{"formula": "tetragonal GdC2", "xc": "r²SCAN", "shortest C–C distance [Å]": 1.29, "minimum gadolinium–carbon bond distance d_min [Å]": 2.49}
{"formula": "cesium rubidium indium bromide CsRb3In2Br6", "sg": "C2/m", "xc": "r²SCAN+rVV10", "minimum indium–bromine bond distance d_min [Å]": 3.27, "minimum rubidium–bromine bond distance d_min [Å]": 3.33, "minimum cesium–bromine bond distance d_min [Å]": 3.50}
{"formula": "silver iridium iodide AgIrI4", "sg": "C2/m", "xc": "r²SCAN+rVV10", "minimum iridium–iodine bond distance d_min [Å]": 2.69, "minimum silver–iodine bond distance d_min [Å]": 2.99}
{"formula": "RbAgPuTe2S", "sg": "P21/m", "xc": "r²SCAN+rVV10", "minimum plutonium–sulfur bond distance d_min [Å]": 2.72, "minimum silver–tellurium bond distance d_min [Å]": 2.82, "minimum rubidium–sulfur bond distance d_min [Å]": 3.40}